First-principles data

According to rVV10, InBi3STe5 (space group Cm) has a directionally averaged hole effective mass (harmonic mean) of 0.433 mₑ, a G<sub>Hill</sub> of 14.39 GPa, a Hill-averaged Young's modulus of 36.40 GPa and a ν<sub>VRH</sub> of 0.264.

According to r²SCAN, Cd2ZnWO6 (space group P21/c) (+1.5% shear strain between [001] and [010]) (remark: doubtful) has a directionally averaged hole effective mass (harmonic mean) of 0.733 mₑ.

According to r2SCAN+D4, C<sub>18</sub>H<sub>8</sub>N<sub>4</sub>O<sub>2</sub> (space group C2/m, #12) (remark: doubtful) has a directionally averaged hole effective mass (harmonic mean) of 1.951 mₑ.

At the MGGAC level, TiPbAs<sub>2</sub>O<sub>8</sub> (space group C2/m, #12) (biaxial ε<sub>∥</sub> = +1.5%, (010) plane) shows a directionally averaged hole effective mass (harmonic mean) of 1.325 mₑ.